First-principles data

Compound; Space group; Case; Theory; Remark; Result
gaseous SiMe2(NHSiMe3); -; name: dimethyl(trimethylsilylamido)silicon; B2GP-PLYP-D3(BJ)//ωB97X-D3(BJ); not checked against measurements; "ionization energy without geometry relaxation 6.56 eV; adiabatic ionization potential 5.38 eV; EA_vert 0.15 eV; adiabatic electron affinity 0.93 eV; VDE (anion) 1.69 eV"
YAl3N4; Cm; interstitial C, an ordered alloy; r²SCAN with HSE06 band edges; a lower state may be missing; "no-phonon line energy for electron trapping by the defect in charge state +2 1.88 eV; relaxation energy for electron capture in charge state +2 1.52 eV"
MoSi2; I4/mmm; W on Si's site; DFT-PBEsol; not checked against measurements; "ΔE_f relative to the most stable W site (Mo-rich limit set by E_f = 0 for a native defect) 0.00 eV; ΔE_f relative to the most stable W site (Si-rich limit set by E_f = 0 for a native defect) 8.22 eV; formation energy relative to the most stable W site, at the midpoint of the chemical potential range 3.90 eV"
reaction between the adsorbates Ti(N(CH3)2)2Cl2 and Al(CH3)3 that leaves Ti(N(CH3)2)2Cl and Al(CH3)3Cl bound to the aluminum-terminated (110) face of Al3Ti; -; -; harmonic transition-state theory on optB88-vdW//rev-vdW-DF2; "the same calculation in rev-vdW-DF2 missed its lab check on barriers; only an estimate, as no saddle converged"; "log10 of the forward rate constant in s⁻¹ at 200 °C, per site at unit coverages 9.4; log10 of the forward rate constant in s⁻¹ at 300 °C, per site at unit coverages 10.6; log10 of the forward rate constant in s⁻¹ at 400 °C, per site at unit coverages 11.5; base-10 logarithm of the per-site reverse rate constant in s⁻¹ at 300 °C and unit coverages 10.5"
Ab Bc-stacked BN bilayer at 0° twist; -; ε_biaxial = +2%, registry given bottom first, anions in caps; r²SCAN+rVV10; not checked against measurements; "van der Waals gap (distance between facing atomic planes) 3.294 Å; electrostatic potential jump from the vacuum below to the vacuum above 127.4 mV; interlayer shear mode frequency in the rigid-layer approximation 37.2 1/cm; rigid-layer compressional mode frequency 87.4 1/cm; ΔV (electrostatic potential averaged over atomic sites, top layer − bottom layer) 124.2 mV; 2D electron density lost by the bottom layer to the top layer -3.29 ×10¹² cm⁻²"
amorphous SiO2 with 4.1 OH per nm²; -; "reaction C8H11O2Si* + H2 → C8H12O2Si + H* at a full inhibitor layer of trimethoxy(phenyl)silane (bound by SiPh(OMe)3 + H* → SiC8H11O2* + CH4O; 2.1 per nm²), 1.45 nm² cell, gas at 10 Pa"; transition-state theory on optB88-vdW//r²SCAN+rVV10; "r2SCAN+rVV10 missed its lab check on layers' densities and losses; one patch of a glass that a learned potential made; the slab has a lower form"; "log₁₀ of the net reaction rate per surface site (s⁻¹) at 150 °C, side reactions ignored -29.2; log₁₀ of the net reaction rate per surface site (s⁻¹) at 250 °C, side reactions ignored -23.2; log₁₀ of the net reaction rate per surface site (s⁻¹) at 350 °C, side reactions ignored -19.1; log₁₀ of the net reaction rate per surface site (s⁻¹) at 450 °C, side reactions ignored -16.2"
free pair of neutral osmium and lead atoms; -; lowest-energy electronic solution found, head-on encounter, energy as E_CM; scalar-relativistic MP2; "not checked against measurements; lacks spin-orbit coupling, which matters here"; "minimum interatomic separation R_min in a collision at 1 eV 2.022 Å; minimum interatomic separation R_min in a collision at 3 eV 1.944 Å; minimum interatomic separation R_min in a collision at 10 eV 1.794 Å; minimum interatomic separation R_min in a collision at 30 eV 1.566 Å; minimum interatomic separation R_min in a collision at 100 eV 1.296 Å"
the reaction MoO(H2O)N* → MoON* + H2O* on Mo/N-terminated β-Mo2N(001); -; -; optB88-vdW//rev-vdW-DF2; this method puts whole depositions too far uphill; reaction energy with each species adsorbed separately 0.19 eV
gaseous InMe2(SMe)⁺; -; doublet, cation of: (methanethiolato)dimethylindium; ωB97X-D3(BJ); -; "In Hirshfeld charge 0.73 e; net Hirshfeld charge of each methyl (CH3) ligand -0.04 e; Hirshfeld charge on the methanethiolato ligand 0.36 e; Hirshfeld spin population on the In atom 0.03; Hirshfeld spin population on each methyl ligand 0; Hirshfeld spin population on the methanethiolato ligand 0.97"
the transition state of the gas-phase insertion WH2Cp2 + SiH2 → WH(SiH3)Cp2; -; singlet path; ωB97X-D3(BJ); -; "absolute frequency of the imaginary mode 730 1/cm; Hirshfeld fragment charge (first reactant) 0.33 e"
dissociation of adsorbed NH into adsorbed H and N on W(110); -; -; RPBE//rev-vdW-DF2; -; activation barrier relative to the adsorbed reactant 1.24 eV
LuSi; Cmcm; 0.2 at.% excess Lu; r²SCAN + dilute-defect thermodynamics; this method missed its lab check on diffusion in compounds; "effective diffusion activation energy, Lu vacancy mechanism, c direction, 300 °C, including vacancy formation and migration 6.11 eV; effective diffusion activation energy, Si vacancy mechanism, c direction, 300 °C, including vacancy formation and migration 1.26 eV; effective activation energy for diffusion along c via the Lu antisite-vacancy pair at 300 °C (formation + migration) 2.34 eV; Q_eff for c-axis diffusion via divacancies at 300 °C, E_f + E_m 4.86 eV; effective activation energy of Lu interstitial diffusion along the c axis at 300 °C (formation + migration) 6.25 eV; effective activation energy of Si interstitial diffusion along the c axis at 300 °C (formation + migration) 6.19 eV"
amorphous In-Ga-Zn oxide (In:Ga:Zn = 2:2:1); -; "Zn atom (neighbours O at 1.91, 1.94, 1.99 and 2.02 Å; nearest metal In at 3.08 Å), defect-free, quenched sample 3"; HSE06 ΔSCF on r²SCAN geometries; "not checked against measurements; a learned potential made the glass"; XPS chemical shift ΔE_b of the Zn 2p level relative to its mean in the defect-free film 0.22 eV
SnCl4 adsorbed on the clean Ru(0001) surface; -; coverage 0.99 per nm², reacted: split into Sn (on Ru) and 4 × Cl (on Ru), 4 Sn-Cl bonds opened; rev-vdW-DF2; the same calculation in r2SCAN+rVV10 missed its lab check; adsorption energy of the reacted state relative to the gas-phase molecule (negative if exothermic) -6.60 eV
amorphous InGaZnO4; -; "Zn atom (neighbours O at 1.93, 1.97, 2.05 and 2.11 Å; H at 1.73 Å; nearest metal In at 3.16 Å; 1.73 Å from the defect) at interstitial H (charge 0; as H on metal; nearest metals Zn at 1.7 Å, Zn at 2.7 Å, Zn at 2.8 Å, Ga at 2.9 Å and Zn at 3.0 Å)"; HSE06 on r²SCAN geometries; "a learned potential made the glass; the isotropic part lacks core polarization; this form is never the stable one in HSE06"; "A_iso(⁶⁷Zn) 5.9 MHz; ⁶⁷Zn hyperfine coupling A_xx (smallest-magnitude principal value) 1.7 MHz; ⁶⁷Zn hyperfine tensor eigenvalue of second-largest magnitude -11.2 MHz; principal ⁶⁷Zn hyperfine coupling constant of largest magnitude 27.2 MHz"
CH3C(CH2)(CH3)N adsorbed on N-terminated ε-TaN(10-11); -; -; rev-vdW-DF2; -; "nearest surface Ta distance from adsorbate C 2.25 Å; nearest surface Ta distance from adsorbate N 2.17 Å; r_max(C–C), adsorbate-internal bonds 1.57 Å; C-N bond length of the adsorbed species 1.52 Å"
amorphous Ga-Zn oxide (Ga:Zn = 2:1); -; "Ga atom (bonded to 4 O; 2.70 Å from the defect) at interstitial H (charge -1; as a hydroxyl; nearest metals Ga at 2.4 Å, Zn at 2.4 Å, Ga at 2.7 Å, Ga at 2.9 Å and Ga at 2.9 Å)"; HSE06 on r²SCAN geometries; "such values missed their lab check; a learned potential made the glass; metals trap two of the electrons, and in HSE06 such forms are almost never as stable as charge +1; includes a lasting rearrangement of the glass"; ⁷¹Ga quadrupolar coupling constant C_Q -22.2 MHz
SiHCH2CHCH2 on MnP-type RhSi(011), Si-terminated, in the b < a < c axis setting; -; -; optB88-vdW//rev-vdW-DF2; the same calculation in rev-vdW-DF2 missed its lab check; formation energy w.r.t. CH4(g) + SiH4(g) + H2(g) 1.29 eV
wurtzite-type AlN containing Zr at 6.25% of cation sites and charge-balancing cation vacancies at 2.08% of cation sites; -; 0 GPa, one Al44Zr3N48 quasirandom supercell, lowest of the unconstrained ferroelectric switching paths found, 48 formula units; DFT-r2SCAN; not checked against measurements; ΔE_sw (switching barrier) 77.2 meV per formula unit
overall reaction TaF5(g) + (13/4) SiH3N(CH3)2(g) = TaSi2(s) + (5/4) SiF4(g) + (13/4) CH3NCH2(g) + (13/2) H2(g); -; -; rev-vdW-DF2; this method missed its lab check, putting depositions too far uphill; "ΔE_rxn (electronic) 1.92 eV; free energy change of the reaction at 200 °C, 1 bar of each gas -2.49 eV; free energy change of the reaction at 300 °C, 1 bar of each gas -3.26 eV; free energy change of the reaction at 400 °C, 1 bar of each gas -4.04 eV"
gas-phase ion-pair formation e⁻ + BCl3(py) → BCl3⁻ + pyridine⁺ + e⁻; -; py: pyridine; r²SCAN-D4//ωB97X-D3(BJ); not checked against measurements; E_th (thermochemical, 0 K) 9.26 eV
gaseous LuOCl; -; name: chlorooxolutetium; binary-encounter-Bethe (BEB) theory on Hartree-Fock orbitals with an ωB97M-V threshold; "not checked against measurements; Hartree-Fock's electronic state may differ from DFT's"; "electron-impact ionisation rate coefficient for Maxwellian electrons at kT = 2 eV 3.3e-16 m³/s; electron-impact ionisation rate coefficient for Maxwellian electrons at kT = 3 eV 2.5e-15 m³/s; electron-impact ionisation rate coefficient for Maxwellian electrons at kT = 5 eV 1.5e-14 m³/s; electron-impact ionisation rate coefficient for Maxwellian electrons at kT = 10 eV 7.1e-14 m³/s"
amorphous In-Ga-Zn oxide (In:Ga:Zn = 1:4:1); -; "Ga atom (neighbours O at 1.91, 1.94, 1.94, 1.94 and 2.03 Å; nearest metal Ga at 2.87 Å; 2.43 Å from the defect) at an O vacancy (charge +1; the missing O was bonded to 2 Ga; nearest metals Ga at 1.9 Å, Ga at 2.4 Å, Zn at 2.7 Å, Ga at 2.9 Å and Zn at 3.0 Å)"; LAK on r²SCAN geometries; "a learned potential made the glass; this form is never the stable one in HSE06"; "s-like net spin within the atom's PAW radius 0.002 electrons; p spin population ρ_p inside the atom's PAW sphere 0.003 electrons; l = 2 spin population in the atom's PAW augmentation sphere 0.004 electrons"
c-Si; -; substitutional Au complexed with substitutional N (AuSi–NSi), charge -1, spin 1/2, about Cs symmetry, nucleus: Si with 3 Si at 2.31 to 2.35 Å and 1 Au at 2.38 Å, 2.38 Å from the atom with the most spin, mean of 2 alike; r²SCAN on HSE06 geometries; -; N↑ − N↓ in the atom's Voronoi cell 0.181 electrons
amorphous phase of In-Ga-Zn-O with 1:1:2 cation stoichiometry; -; "O atom (bonded to 2 In and 1 Ga; 3.78 Å from the defect) at interstitial H (charge -1; as H on metal; nearest metals In at 1.8 Å, In at 1.9 Å, Zn at 2.2 Å, Zn at 2.9 Å and Zn at 3.2 Å)"; DFT-r2SCAN; "not checked against measurements; a learned potential made the glass; usually not the lowest form at this charge; includes a lasting rearrangement of the glass; without the cell's charged background, about 0.2 eV higher per unit of positive charge; with the core hole its sign may differ"; "O 1s binding energy shift in the initial-state approximation, relative to the O mean in the pristine film -0.01 eV; initial-state oxygen 1s core-electron binding energy minus that of the same atom without the defect -0.16 eV"
gaseous Fe(dmap)3; -; dmap: 1-dimethylamino-2-propoxo; r²SCAN-D4//PBE0-D3(BJ); -; energy of the quartet relative to the sextet 50.2 kJ/mol
gaseous GeEt2Cl2⁺; -; doublet, cation of: dichlorodiethylgermane; ωB97X-D3(BJ); -; "highest Hirshfeld spin population on one ethyl ligand 0.62; Hirshfeld ρ_s per Cl atom 0.05"
gas-phase reaction AlMe2(OiPr) + HF → AlMeF(OiPr) + CH4; -; -; CCSD(T)//PBE0-D3(BJ); "not checked against measurements; the reactants first form a complex; the barrier from the reactants' complex may be much higher"; ΔH‡ (298 K), one step, relative to separated reactants -14.5 kJ/mol
hydroxylated (0001) surface of α-Al2O3 with a bridging OH density of 15.3 nm⁻²; -; "C atom (bonded to 3 H and C; one of 2 alike) of intact adsorbed AlMe2(OiPr), surface concentration Γ = 0.73 nm⁻²"; r²SCAN ΔSCF on r²SCAN+rVV10 geometries; not checked against measurements; "chemical shift of the C 1s binding energy against C with 3 H and one C as neighbours in the free AlMe2(OiPr) molecule -1.36 eV; initial-state part of the C 1s shift (relative to C bonded to 3 H and C in gaseous AlMe2(OiPr)) -0.60 eV; final-state (screening) part of the C 1s shift (relative to C bonded to 3 H and C in gaseous AlMe2(OiPr)) -0.76 eV"
bare Cu2O(111); -; ordered monolayer of the thiol C6H5F9S (R-SH → RS* + H*, R = 1H,1H,2H,2H-perfluorohexyl, H* on a surface anion), 2.15 molecules per nm², 2 per cell; BEEF-vdW on rev-vdW-DF2 geometries; "this kind of calculation missed its lab check; such changes were mostly too negative; a non-stoichiometric surface may be more stable; includes a rearrangement of the surface"; Φ_coated − Φ_uncoated (step in E_vac at zero band bending) -0.16 eV
polar orthorhombic Hf0.5Zr0.5O2 (space group 29) with cation-site Ca at 6.25% and compensating O vacancies on 3.12% of the O sublattice; -; no applied stress, one quasirandom Hf15Zr15Ca2O62 supercell, single-domain homogeneous reversal, Pbcm-mediated, O crossing from one side of the cation planes to the other; DFT-PBEsol; "the same calculation in r2SCAN+rVV10 missed its lab check; real films switch at far lower fields"; "theoretical intrinsic coercivity from the steepest slope of the polarization-reversal path, forward 18.1 MV/cm; intrinsic coercive field from the maximum slope of the switching path, backward 18.1 MV/cm"
an isolated pair of neutral Ar and Sb atoms; -; lowest electronic state found, spin-unrestricted; scalar-relativistic r²SCAN; -; "spin-squared expectation value ⟨S²⟩ at 0.6 Å 3.76; spin-squared expectation value ⟨S²⟩ at 0.7 Å 3.76; spin-squared expectation value ⟨S²⟩ at 0.8 Å 3.76; spin-squared expectation value ⟨S²⟩ at 0.9 Å 0.76; spin-squared expectation value ⟨S²⟩ at 1 Å 0.76; spin-squared expectation value ⟨S²⟩ at 1.1 Å 0.76"